Calculated properties

TiWCu in P4/nmm / EAM (force field) / softest optical mode frequency at q = 0 (negative if unstable) 99.79 cm-1
Sr2GeO4 in Ama2, -3% biaxial strain in the (010) plane / PBEsol / softest optical mode frequency at q = 0 (negative if unstable) 80.51 cm-1 / mean high-frequency relative permittivity 3.467 / direction-averaged n(0) 1.862
Ga2Al3O8 in C2/m / PBEsol / softest optical mode frequency at q = 0 (negative if unstable) 155.3 cm-1
Li2PtSn in F-43m / PET-MAD-S 1.6 (machine-learned potential) / softest optical mode frequency at q = 0 (negative if unstable) 131.1 cm-1